DFT results

Task: estimate the PBE result for rhombohedral MgSnSeTe [R3m].
Answer: mass per unit volume 5.308 g cm⁻³, mean nearest-neighbour distance 2.932 Å, unit-cell parameter a 4.242 Å, cell length c 21.05 Å and average of the 6 shortest interatomic distances from the Mg site 2.920 Å

Task: estimate the PBE result for Be3ZnS2Te2 [R3m].
Answer: computed energy band gap 1.66 eV